Calculations on rhombohedral NiSiO$_3$ (nickel metasilicate) in R-3, no. 148 with DFT-HSE06 yield a computed band gap of 5.07 eV.
When ZnTiO3 (R-3) is measured, the band gap is 3.06 eV. With DFT-HSE06, we obtain for ilmenite-type ZnTiO3 in R-3 a computed band gap of 4.77 eV.
Calculations on cubic MgPd$_2$Cu in Fm-3m, no. 225 with HISS+SOC yield a computed band gap of 0.00 eV.
Calculations on LiCdInSe3 in P1 with mTASK yield a computed band gap of 2.69 eV.
Calculations on AgCd2InSe2S2 in Fmm2 with HSE12 yield a computed band gap of 1.78 eV.
With DFT (LDA), we obtain for tetragonal WIrCu in P4/nmm, no. 129 a computed band gap of 0.00 eV.
With WC, we obtain for orthorhombic VNbN$_2$ in Pmm2, no. 25 a computed band gap of 0.00 eV.
Calculations on Sr3BrCl5 in Amm2 with MS2 yield a computed band gap of 5.55 eV.
With optB88-vdW, we obtain for rhombohedral Y$_3$ScO$_6$ in R-3, no. 148 (under uniaxial strain of +1% in the [11-20] direction) a computed band gap of 4.64 eV.
Calculations on tetragonal ordered In$_{0.5}$Al$_{0.5}$Sb in P-4m2, no. 115 ((001) in-plane biaxial strain of +0.8%) with DFT-r2SCAN yield a computed band gap of 0.87 eV.
With DD-PBE0, we obtain for tetragonal SrGeN$_2$ in I-42d, no. 122 a computed band gap of 4.22 eV.
With B3PW91, we obtain for rhombohedral MgHg$_3$S$_2$Te$_2$ in R3m, no. 160 ((0001) in-plane biaxial strain of +1%) a computed band gap of 0.29 eV.
With DFT-HSE06, we obtain for LuMnNiGe2 in I-4m2 a computed band gap of 0.00 eV.
With DFT-HSE06, we obtain for CoPt2Ni in P2/m (+1.2% biaxial strain in the (001) plane) a computed band gap of 0.00 eV.
Calculations on rhombohedral HgGeF$_6$ in R-3, no. 148 with PBEsol+D3 yield a computed band gap of 2.76 eV.
Calculations on trigonal In$_3$BN$_3$P in P3m1, no. 156 ((11-20) in-plane biaxial strain of +1%) with AM05 yield a computed band gap of 0.00 eV.